Simulation summary

- Mg2ZrFe9 [R-3m]: r²SCAN cell volume per atom 14.1 Å^3/atom
- ClFFe [P42/mmc]: r²SCAN+U theoretical energy gap 3.70 eV
- C4Hf4Nb [I4/m]: r²SCAN Hf 5d orbital occupancy per atom 2.8, Nb 4d orbital occupancy per atom 3.9, DOS-weighted average of E − EF over occupied Nb 4d states -2.75 eV, C 2p orbital occupancy per atom 3.3, DOS-weighted average of E − EF over occupied C 2p states -3.37 eV
- BaNa2OS [Cmcm]: HSE06 theoretical Eg^dir 3.66 eV, theoretical Eg^SOC 3.65 eV